Computed values

At the r²SCAN level, Ag2ZrAl (P4mm) shows a first-neighbor distance r(Ag–Al) of 2.74 Å, a smallest silver–silver separation d_min of 2.91 Å and a first-neighbor distance r(Zr–Al) of 2.92 Å.
At the r²SCAN level, TaMo9 (P21/m, monoclinic) shows a smallest molybdenum–molybdenum separation d_min of 2.70 Å and a first-neighbor distance r(Ta–Mo) of 2.76 Å.
At the r²SCAN level, Fr3LaNb2O8 (P-3m1, trigonal) shows a first-neighbor distance r(Nb–O) of 1.79 Å, a first-neighbor distance r(La–O) of 2.43 Å and a first-neighbor distance r(Fr–O) of 2.91 Å.
At the r2SCAN+rVV10 level, La7PBr12 (R-3) shows a first-neighbor distance r(La–P) of 2.79 Å and a first-neighbor distance r(La–Br) of 3.00 Å.
At the r2SCAN+U+rVV10 level, RbYCo2Cl8 (C2/m, monoclinic) shows a first-neighbor distance r(Co–Cl) of 2.21 Å, a first-neighbor distance r(Y–Cl) of 2.62 Å and a first-neighbor distance r(Rb–Cl) of 3.31 Å.
At the r²SCAN level, CoPd3 (Pmm2, orthorhombic) shows a first-neighbor distance r(Co–Pd) of 2.68 Å and a smallest palladium–palladium separation d_min of 2.69 Å.
According to r²SCAN, NbRuPd2 (P4/mmm, tetragonal) has a first-neighbor distance r(Nb–Ru) of 2.71 Å and a smallest palladium–palladium separation d_min of 2.71 Å.
According to r²SCAN, Rb3Re2O8 (R-3m, rhombohedral) has a first-neighbor distance r(Re–O) of 1.75 Å and a first-neighbor distance r(Rb–O) of 2.84 Å.
At the r2SCAN+U level, Na3Ni2GaO6 (C2/m, monoclinic) shows a first-neighbor distance r(Ni–O) of 1.91 Å, a first-neighbor distance r(Ga–O) of 1.96 Å and a first-neighbor distance r(Na–O) of 2.29 Å.
At the r²SCAN level, Mg5NiPd6 (Immm) shows a first-neighbor distance r(Ni–Pd) of 2.65 Å and a first-neighbor distance r(Mg–Pd) of 2.66 Å.
At the r²SCAN level, Nb3GeB (Cmcm, orthorhombic) shows a first-neighbor distance r(Nb–B) of 2.21 Å and a first-neighbor distance r(Nb–Ge) of 2.64 Å.
According to r²SCAN, Rb2CdNpO6 (Fm-3m, cubic) has a first-neighbor distance r(Np–O) of 1.99 Å, a first-neighbor distance r(Cd–O) of 2.29 Å and a first-neighbor distance r(Rb–O) of 3.03 Å.
At the r2SCAN+rVV10 level, Tl5Mg3Cl12 (P-62m) shows a first-neighbor distance r(Mg–Cl) of 2.51 Å and a first-neighbor distance r(Tl–Cl) of 3.06 Å.
At the r²SCAN level, TaCoAu (I4mm, tetragonal) shows a first-neighbor distance r(Ta–Co) of 2.61 Å and a first-neighbor distance r(Ta–Au) of 2.72 Å.
At the r²SCAN level, Sc4BC4 (P4/mmm, tetragonal) shows a smallest carbon–carbon separation d_min of 1.42 Å, a first-neighbor distance r(B–C) of 1.45 Å and a first-neighbor distance r(Sc–C) of 2.07 Å.
According to r²SCAN, DyPdZn (P-62m, hexagonal) has a first-neighbor distance r(Pd–Zn) of 2.63 Å and a first-neighbor distance r(Dy–Pd) of 2.91 Å.
According to r²SCAN, BaCuMgSe3 (Cmcm, orthorhombic) has a first-neighbor distance r(Cu–Se) of 2.41 Å, a first-neighbor distance r(Mg–Se) of 2.72 Å and a first-neighbor distance r(Ba–Se) of 3.31 Å.
At the r²SCAN level, YTi2Pt2 (I4/mmm, tetragonal) shows a first-neighbor distance r(Ti–Pt) of 2.54 Å and a first-neighbor distance r(Y–Pt) of 3.33 Å.
According to r²SCAN, Mn2S3 (P-31c, trigonal) has a first-neighbor distance r(Mn–S) of 2.39 Å.
According to r2SCAN+rVV10, Ba2Eu2Sb2O (I4/mmm) has a first-neighbor distance r(Eu–O) of 2.49 Å, a first-neighbor distance r(Ba–O) of 2.98 Å and a first-neighbor distance r(Eu–Sb) of 3.39 Å.
At the r²SCAN level, FrV2SbO8 (P-3) shows a first-neighbor distance r(V–O) of 1.61 Å, a first-neighbor distance r(Sb–O) of 1.97 Å and a first-neighbor distance r(Fr–O) of 3.26 Å.
At the r²SCAN level, ZrCo4Sn (F-43m, cubic) shows a smallest cobalt–cobalt separation d_min of 2.42 Å, a first-neighbor distance r(Zr–Co) of 2.87 Å and a first-neighbor distance r(Co–Sn) of 2.88 Å.
At the r²SCAN level, Rh2TiIn (P4/mmm, tetragonal) shows a first-neighbor distance r(Rh–Ti) of 2.63 Å and a first-neighbor distance r(Rh–In) of 2.86 Å.
At the r²SCAN level, CaRhPN (P4/nmm, tetragonal) shows a first-neighbor distance r(P–N) of 1.62 Å, a first-neighbor distance r(Ca–N) of 2.33 Å and a first-neighbor distance r(Rh–P) of 2.33 Å.
At the r²SCAN level, LiHoSn (P63mc, hexagonal) shows a first-neighbor distance r(Li–Sn) of 2.69 Å and a first-neighbor distance r(Li–Ho) of 3.09 Å.
At the r2SCAN+rVV10 level, Cs3CoO2 (Pnma, orthorhombic) shows a first-neighbor distance r(Co–O) of 1.75 Å and a first-neighbor distance r(Cs–O) of 2.89 Å.
According to r2SCAN+rVV10, Ba2YAg5Se6 (C2/m, monoclinic) has a first-neighbor distance r(Ag–Se) of 2.52 Å, a first-neighbor distance r(Y–Se) of 2.88 Å and a first-neighbor distance r(Ba–Se) of 3.27 Å.
At the r2SCAN+rVV10 level, Na2PbInBr5 (Cmc21, orthorhombic) shows a first-neighbor distance r(Na–Br) of 2.83 Å, a first-neighbor distance r(Pb–Br) of 2.91 Å and a first-neighbor distance r(In–Br) of 3.04 Å.
According to r²SCAN, GeO2 (C2) has a first-neighbor distance r(Ge–O) of 1.74 Å.
According to r2SCAN+U+rVV10, Ti3SeBr7 (P3, trigonal) has a first-neighbor distance r(Ti–Br) of 2.55 Å and a first-neighbor distance r(Ti–Se) of 2.55 Å.
At the r²SCAN level, Y7Pt5In6Ge3 (P-6) shows a first-neighbor distance r(Pt–Ge) of 2.49 Å, a first-neighbor distance r(Pt–In) of 2.74 Å, a first-neighbor distance r(Y–Pt) of 2.91 Å and a first-neighbor distance r(Y–Ge) of 3.00 Å.
According to r²SCAN, Ba3In2Sn7 (R-3m, rhombohedral) has a first-neighbor distance r(In–Sn) of 3.05 Å, a smallest tin–tin separation d_min of 3.09 Å, a first-neighbor distance r(Ba–Sn) of 3.75 Å and a first-neighbor distance r(Ba–In) of 3.82 Å.